DFT results

## GeHfO$_8$SiSn (Pmmm, No. 47)
GGA-PBEsol results
remark: doubtful: it includes the strain energy of another functional's geometry
SnGe$_2$SiO$_8$–SnHf$_2$SiO$_8$ mixing energy (Pmmm endmembers as reference): 55.48 meV/atom